Calculated properties

With r²SCAN, we obtain for In on Hf's site in HfO2 (space group P42/nmc) (remark: this charge state isn't settled) a shortest In–O separation, defect charge +1 of 2.10 Å and a magnitude of the In displacement from its lattice site for defect charge +1 of 0.05 Å.